Simulation summary

bare Al(111), surface Al atom (bonded to H and 7 Al; 0.1 Å below the adsorbate-free surface's top heavy atom) beside the adsorbed product of the step Et* → CH2=CH2* + H* (earlier: Et is adsorbed alone), coverage 0.91 per nm² by r2SCAN+rVV10 (remark: the product may have lower forms) → Al-H bond distance 1.81 Å, lower end of the Al–Al bond-length range 2.73 Å, d_max(Al–Al) 2.82 Å
O vacancy holding two H in amorphous In-Ga oxide (In:Ga = 1:2), site-averaged by HISS (remark: a learned potential made the glass; not checked against measurements) → ΔE per H for filling the vacancy from H2(g), q = +2 (empty) → 0 (filled), EF = E_CBM (negative = favorable) -0.35 eV
rutile tin(IV) oxide (#136), Ru-on-Sn substitution, charge 0, spin 1, about D2h symmetry, nucleus: O with 3 Sn at 2.06 to 2.07 Å, 4.25 Å from the atom with the most spin, mean of 8 alike by HSE06 hybrid DFT → principal component of A(¹⁷O) with the smallest absolute value -0.35 MHz, principal component of A(¹⁷O) with the second-largest magnitude -0.41 MHz, oxygen-17 hyperfine interaction tensor eigenvalue farthest from zero -1.32 MHz, core correction A1c to the ¹⁷O Fermi-contact hyperfine coupling 0.15 MHz
N2O* → N2* + O* on Mo(110) already carrying 10.7 × 10¹⁴ CO/cm², periodic surface cell of 1.12 square nanometres by optB88-vdW//rev-vdW-DF2 (remark: the same calculation in rev-vdW-DF2 missed its lab check on clean surfaces' barriers; the layer rearranges into a higher form than its reference, and a lower one may exist; any barrier to entering the layer is left out) → TS energy vs. gas-phase reactant -1.07 eV
gas-phase ion-pair formation e⁻ + ZrH(iPr)3 → Zr(iPr)3⁺ (rearranged) + H⁻ + e⁻ by ωB97M-V//ωB97X-D3(BJ) (remark: not checked against measurements) → thermochemical threshold at 0 K 7.31 eV
gaseous MeNH2, name: methylamine by binary-encounter-Bethe (BEB) theory on G0W0 levels//ωB97X-D3(BJ) (remark: not checked against measurements) → total electron ionization cross section at 10 eV 0.0205 Å², total electron ionization cross section at 12 eV 0.253 Å², total electron ionization cross section at 15 eV 0.694 Å², total electron ionization cross section at 20 eV 1.96 Å², total electron ionization cross section at 30 eV 3.92 Å², total electron ionization cross section at 50 eV 5.61 Å²
Ba/Mo co-doped tetragonal HfO2 (P42/nmc) with 3.12% Ba and 3.12% Mo on the cation sites, stress-free, Hf30BaMoO64 SQS supercell, one configuration by HSE06 hybrid DFT (remark: not checked against measurements; the tetragonal cell is distorted, and is tetragonal only on average) → short lattice constant of the pseudocubic cell 5.093 Å, pseudocubic lattice parameter bpc, with apc ≤ bpc ≤ cpc 5.098 Å, longest cell edge in the pseudocubic setting 5.249 Å
Au (gold) (#225), vacancy-mediated Cd diffusion, substituting for Au, as a complex with a vacant Au site by r2SCAN meta-GGA → net atomic charge of Cd from Bader analysis, lowest-energy state 0.71 e, Cd magnetic moment in the lowest-energy configuration 0 μ_B, relaxation volume in the lowest-energy state -5.0 Å³, shortest Cd–Au interatomic distance in the most stable configuration 2.85 Å
sulfur-doped cubic BN (space group F-43m), 3.12% N-site substitution, 2.7×10²¹ cm⁻³, neutral dopants arranged periodically, fixed undoped r2SCAN cell, without spin-orbit interaction by LAK on r2SCAN geometries (remark: not checked against measurements) → Fermi energy measured from the bottom of the conduction band in the dopant-free host with as many added electrons and a uniform neutralizing background 0.725 eV
wurtzite gallium mononitride (#186), F interstitial adjacent to a P-on-N substitution, charge -1, Cs symmetry, local vibrational mode: the 2nd highest of 9, mostly of atoms other than the defect's F by RPBE at r2SCAN's lattice (remark: the structure may be metastable in r2SCAN) → harmonic vibrational frequency 789 cm⁻¹
gallium aluminum antimonide (GaAlSb2) (#115), W-on-Ga substitution, alloy with an ordered atomic arrangement by HSE06 hybrid DFT (remark: spin-orbit coupling matters here, and is left out; less sure for a partly filled d or f shell) → ε(1+/0) − Ev 0.63 eV, Ec − ε(1+/0) 0.46 eV
Pt(111) (clean surface), Ti atom (in Cl2Ti; bonded to 2 Cl, and to 4 Pt of the surface) of the adsorbed product of the step TiCl3* → TiCl2* + Cl* (earlier: TiCl4 dissociates at its bond to Cl), adsorbate coverage of 0.94 per nm² by r2SCAN ΔSCF on r2SCAN+rVV10 geometries (remark: its lab check passed, but had no case like this; the program warned about the relaxation's electronic state; its calibration, in a metal, may not carry over; the product may have lower forms; less sure for a transition metal in a compound) → Ti 2p3/2 core-level binding energy relative to EF (calibrated against one experimental peak) 455.19 eV
the reaction CH3CH(CH2)CH3* → CH3C(CH2)CH3* + H* on Al-terminated Al3Ta(110) precovered with 17.2 Al per nm², 1.4 nm² cell by optB88-vdW//rev-vdW-DF2 (remark: the same calculation in rev-vdW-DF2 missed its lab check on clean surfaces' barriers; it binds differently on the clean surface) → ΔETS relative to the clean surface (gas-phase reference for both) 0.38 eV
antipolar Pbca phase of HfO2 with La substituted on 6.25% of the cation sites and 1.56% of the O sites vacant for charge compensation, in-plane lattice fixed to the polar phase's (001) plane at +2% biaxial strain, most stable orientation of this phase, one Hf30La2O63 special quasirandom structure by r2SCAN+rVV10 (remark: not checked against measurements) → short lattice constant of the pseudocubic cell 4.949 Å, pseudocubic lattice parameter bpc, with apc ≤ bpc ≤ cpc 5.144 Å, longest cell edge in the pseudocubic setting 5.369 Å
CuCl(110), reaction Cu* + Cl* + Hhfac(g) → Cu vacancy + Cu(hfac)(g) + HCl(g) at a top Cu atom (originally bonded to 3 Cl), 1.60 nm² cell by r2SCAN+rVV10 (remark: this method missed its lab check on which materials etch; the whole slab distorted, so it may not be the real surface) → total reaction energy per atom removed 2.89 eV
alpha-quartz silicon(IV) oxide, Zr-on-Si substitution adjacent to a N-on-O substitution, lowest-energy configuration for each charge state by DD-r2SCAN (remark: the pair may not be bound; the supercell may bias an open shell's anisotropy; not checked against measurements) → dE_f/dε for biaxial strain in the (001) plane, tension positive, q = 0 -108 meV/%, strain derivative of the defect formation energy for uniaxial stress along [100] (tensile strain positive), charge state 0, minimum over defect orientations -87 meV/%, highest slope of formation energy vs. tensile strain among defect orientations, uniaxial stress along [100], charge 0 27 meV/%